Calculated properties

m-HfO2, Ba(Hf)–N(O), charge +3, on the O site with 3 Hf at 2.04 to 2.14 Å, atom: O with 1 N at 1.26 Å, 2 Hf at 2.21 to 2.66 Å and 1 Ba at 2.50 Å, 1.3 Å from the defect / DFT (r2SCAN) / ground-state Bader charge of O -0.73 e / shift in the QTAIM atomic charge of O from its value in the defect-free crystal 0.56 e
bare m-ZrO2(-111) surface, surface O atom (bonded to 2 Zr, and to C of the adsorbate; 0.1 Å above the adsorbate-free surface's top heavy atom) beside intact adsorbed hexafluorobutadiene, θ = 0.75 nm⁻² / r2SCAN on r2SCAN+rVV10 geometries (remark: at best metastable, as a reacted form is lower) / Bader charge on O in the ground state -1.30 e / net Bader charge of the core-ionized oxygen atom, core-hole charge included -0.76 e
hydroxylated hexagonal La2O3(0001), with 10.0 OH per nm², O atom (in C5H7O2; bonded to C, and to 2 La of the surface) of reacted acetylacetone (enol) (split into C5H7O2 (on La) and H (on O)), coverage 0.83 per nm² / r2SCAN on r2SCAN+rVV10 geometries (remark: one of several forms of this termination; the surface is metastable, as it has a lower form; other products may be lower) / Bader charge on O in the ground state -1.27 e